TASK predicts that Si on Ga's site near the interface of amorphous Al2O3 on amorphous InGa3Zn2O8 (0.3 Å into the amorphous InGa3Zn2O8 from interface 1, at a site bonded to 4 O) (remark: one site in one model; shallow levels aren't counted) has a stable charge state across the a-InGa₃Zn₂O₈ band gap of 1 e.
TASK predicts that Sn_Ga defect near the interface between amorphous HfO₂ and the amorphous InGa₃Zn₂O₈ beneath it (1.4 Å from interface 1 in a-InGa₃Zn₂O₈, coordinated by 5 O) (remark: one site in one model; shallow levels aren't counted; includes a wider rearrangement of the stack; a lower state of another sort isn't counted) has a stable charge state across the a-InGa₃Zn₂O₈ band gap of 1 e.